Task: estimate the PBE result for Y2GaAl3N6 in Cm.
Answer: ⟨d⟩ from the Y site to its 4 NNs 2.226 Å